Simulation summary

When an As dangling bond (backed by one Al, one Ga and one In) with added F near the interface of Al2O3 on As-terminated In0.5Ga0.5As(001) (0.8 Å into the In0.5Ga0.5As from interface 2, the lower As-terminated (001) face of In0.5Ga0.5As against Al2O3) is calculated with DFT (r2SCAN) (remark: one site in one model; the carrier is trapped on other atoms nearby; the site was built around H, so may be tight; a lower structure may be missing; a nearby site is lower; a lower state of another sort isn't counted; not checked against measurements), the binding energy of F relative to a free F atom (positive if bound), charge state 0 before and after binding is 3.75 eV.
We ran DFT (r2SCAN) on O-deficient site (V_O) with added F close to the a-Al2O3/a-InGaZnO4 interface (0.4 Å deep in a-Al2O3, measured from interface 2) (remark: one site in one model; includes a wider rearrangement of the stack; an unsure charge correction; a lower structure may be missing; not checked against measurements) and found that its energy required to remove the F atom to a free atom, with the Fermi level at the VBM of amorphous InGaZnO4 is 3.60 eV, its detachment energy of fluorine as a free atom when the Fermi level lies at midgap of amorphous InGaZnO4 is 4.36 eV and its dissociation energy for release of a free F atom, EF = E_CBM of a-InGaZnO4 is 5.11 eV.